First-principles data

BEEF-vdW gives the (11-20) surface of CaLaAsSe (R3m) (10.7 Å film) a valence band maximum below the vacuum level of 4.01 eV.

HSE gives the (101) surface of TaV2Mn3 (P4/mmm) (8.3 Å film) (remark: doubtful: it includes the strain energy of another functional's geometry) a surface energy per unit area of 3.76 J/m².

r²SCAN predicts that the (11-20) facet of HgCd2S3 (P3m1, No. 156) (6.2 Å film) has a valence band maximum below the vacuum level of 5.96 eV.

DFT-LDA gives Cl substituting for Se (next to 1 In and 3 Sn) in In3Sn3Se8 (R-3m) (1 in 16) a density of electronic states g(E) within roughly 0.4 eV on either side of the Fermi level of 0.279 states/eV per atom.

HSE gives MoW5Si2 (P-4m2) an isotropic aggregate V_P of 5.808 km s⁻¹, a transverse wave speed c_T in a polycrystalline solid of 3.220 km s⁻¹ and an elastic-constant Debye temperature T_D of 436.2 K.

r²SCAN predicts that the (100) facet of GaCsBr4 (Pnma, No. 62) (12.2 Å film) has a valence band maximum below the vacuum level of 7.02 eV.

HISS gives Ga2NiRhLa (P4/nmm, No. 129) a density of electronic states g(E) within roughly 0.4 eV on either side of the Fermi level of 0.397 states/eV per atom.

GGA-PBEsol gives the (110) facet of Ru2MnTa3 (P4/mmm, No. 123) (6.4 Å film) a work function of 4.71 eV.

vdW-DF-cx gives a neutral Ge vacancy (4-fold site) in TiCoGe2 (P4/nmm) (32-atom cell) a density of electronic states g(E) within roughly 0.4 eV on either side of the Fermi level of 0.683 states/eV per atom.

r²SCAN gives the point defect B_{In} in InAs (1 in 16) a lattice parameter a of 6.022 Å, a mean distance between the dopant and its 4 nearest neighbours of 2.169 Å and a ΔV_atom/V_atom of -4.186 %.

r²SCAN gives the point defect Pb_{Ge} in V5BGe3 (P63/mcm, No. 193) (8.33% Pb) a density of electronic states g(E) within roughly 0.4 eV on either side of the Fermi level of 0.717 states/eV per atom.

r²SCAN gives the (100) facet of In2AgAu6 (P42/mnm, No. 136) (13.3 Å film) a density of electronic states g(E) within roughly 0.2 eV on either side of the Fermi level of 0.339 states/eV per atom.

GGA-PBEsol predicts that Ag3K3As2 (R-3m, No. 166) has a B_0 of 27 GPa.

GGA-PBEsol predicts that the point defect Te_{Mg} in MgC2 (P42/mnm, No. 136) (25% Te) has a calculated energy gap between occupied and unoccupied states of 0.000 eV.

r2SCAN+D3(BJ) gives the point defect P_{Se} (site 3 of 3) in Mo3TiS5Se3 (P3m1, No. 156) (1 in 9) a density of electronic states g(E) within roughly 0.4 eV on either side of the Fermi level of 0.236 states/eV per atom.

DFT-LDA predicts that the (10-11) facet of Ag2Au2Mg3 (R-3m, No. 166) (11.7 Å film) (remark: doubtful: it includes the strain energy of another functional's geometry) has a surface energy per unit area of 1.26 J/m².

r²SCAN predicts that Pb7SeTe6 (I4/mmm, No. 139) has a calculated widest band gap in the vicinity of the Fermi level of 0.825 eV and a calculated energy gap between occupied and unoccupied states of 0.825 eV.

GGA-PBEsol predicts that the (100) surface of Ga3Al2As5 (I-4m2) (8.0 Å film) has a valence band maximum below the vacuum level of 5.13 eV.

HSE predicts that the point defect V_{C} (q = 0) in AgNCO (R-3, No. 148) (24-atom cell, from the pure elements) has an E_f of 0.33 eV.

GGA-PBEsol predicts that a neutral Al vacancy (site 3 of 3) in Ga2Al5P7 (Imm2) (28-atom cell, from the pure elements) has an E_f of 5.01 eV.

SevenNet-l3i5 (machine-learned potential) gives SnAsTe3 (P21/m, No. 11) (remark: doubtful: it relaxed to a cell whose proportions differ from the given one's by over 8%) a cell volume per atom of 33.3 Å³ per atom.

DFT-LDA gives a (0001) film of BaSn3 (about 8 Å thick, with Ge for the outermost Sn) (remark: doubtful) a density of electronic states g(E) within roughly 0.2 eV on either side of the Fermi level of 0.843 states/eV per atom.

N12 predicts that the (10-10) facet of Au3Co2Hf3 (P-62m, No. 189) (12.0 Å film) has a density of electronic states g(E) within roughly 0.2 eV on either side of the Fermi level of 0.625 states/eV per atom.

r²SCAN predicts that the (101) facet of RhFeTa4 (P4/mcc, No. 124) (7.8 Å film) has a work function of 4.33 eV.